Computed values

Calculations on orthorhombic Li<sub>3</sub>CrF<sub>6</sub> with r2SCAN+U (remark: the magnetic order is undecided) yield a net magnetic moment μ of 0.00 μ_B/atom.
With r2SCAN+rVV10, we obtain for sodium tetraiodoaluminate (NaAlI<sub>4</sub>) in I4<sub>1</sub>/a a net magnetic moment μ of 0.00 μ_B/atom.
With r²SCAN, we obtain for Na<sub>3</sub>Al<sub>2</sub>As<sub>3</sub> in Cmcm a net magnetic moment μ of 0.00 μ_B/atom.
Calculations on LiPt2Cd in P4/mmm with r²SCAN yield a net magnetic moment μ of 0.00 μ_B/atom.